Computed values

| Compound | System | Method | Remark | Isotropic part of the ¹¹⁵In hyperfine tensor [MHz] | ¹¹⁵In hyperfine interaction along the principal axis of weakest coupling [MHz] | A_mid(¹¹⁵In) (hyperfine principal value of intermediate magnitude) [MHz] | Principal value of A(¹¹⁵In) with the largest magnitude [MHz] |
|---|---|---|---|---|---|---|---|
| amorphous InGaZnO4 of low density (5.53 g/cm³) | In atom (neighbours O at 2.03, 2.14, 2.18 and 2.25 Å; nearest metal Zn at 2.96 Å; 1.88 Å from the defect) with the most spin in its sphere at an O vacancy (charge +1; the missing O was bonded to 2 In and 2 Zn; nearest metals In at 1.9 Å, In at 2.2 Å, Zn at 2.4 Å, Zn at 3.1 Å and Zn at 3.6 Å) | LAK on r2SCAN geometries | not checked against measurements; a learned potential made the glass; the isotropic part lacks core polarization; this form is never the stable one in HSE06 | 2643 | 2562 | 2565 | 2801 |